According to r2SCAN+SOC, tetragonal BiTi2Hf (space group No. 123) has an orbital moments (spins along c, Ti) of -0.041 μB and an orbital moments (spins along a, Ti) of -0.054 μB.
According to r2SCAN with HSE06 band edges, the Ti self-interstitial in orthorhombic Ti3Ba4O10 (space group No. 42) (Δμ at the growth limit of lowest defect ΔH_f) (remark: further charges may be stable) has a formation energy with Fermi level at valence band top (charge +4) of -9.83 eV.